cubic silicon (Fd-3m), substitutional Ta on the Si site at the 90° Shockley partial dislocation, Burgers vector 1/6⟨112⟩, line along ⟨110⟩, glide plane (111), core structure: glide set, with the double-period reconstruction, one defect per 15.4 Å of line by HSE06 on r2SCAN geometries (remark: the same calculation in r2SCAN missed its lab check) -> segregation energy to the dislocation with E_F at VBM + 0.09 eV, sign chosen so that positive means attraction 1.37 eV, segregation energy to the dislocation with E_F at VBM + 0.97 eV, sign chosen so that positive means attraction 1.42 eV
hexagonal silicon carbide (P63mc), Cr_Si at the Si core of the basal-plane 90° Shockley partial dislocation, 4H polytype, Burgers vector 1/3⟨1-100⟩, line along ⟨11-20⟩, glide plane (0001), core structure: glide set, with the single-period reconstruction, one defect per 12.3 Å of line by dielectric-dependent r2SCAN hybrid on r2SCAN geometries (remark: the same calculation in r2SCAN missed its lab check in Si) -> defect–dislocation binding energy for q = 0, positive for attraction 1.04 eV